compound, system, method, remark, net Cu deposition per ALD cycle at 300 °C [atoms/nm²]
"thermal ALD of Cu on Cu(111) from [Cu(Me-amd)]2, then O3, then H2", "doses: 10 Pa for 2 s then 100 Pa for 10 s then 100 Pa for 10 s, with 5 s purges, Me-amd: N,N'-dimethylacetamidinate", a mean-field microkinetic model on rev-vdW-DF2 (worse than guessing on published processes), "this model missed its lab check; the precursor already loosens a ligand as it lands; the model has no sink for the precursor's carbon, so any that stays limits growth; saturation is unsure, as dense layers rebuild the surface; unlimited, CVD-like growth from an endless supply of gas", 27000